Simulation summary

MgZn3S3Te (space group Amm2) | r²SCAN | electron effective mass: 0.21 mₑ
SnHgTeSe (space group Cm) | GGA-PBEsol | electron effective mass: 0.25 mₑ
RbLi2BiBr3Cl3 (space group P1) | GGA-PBEsol | electron effective mass: 0.88 mₑ
In3Bi3S2Se2Te5 (space group Cm) | MGGAC | electron effective mass: 0.92 mₑ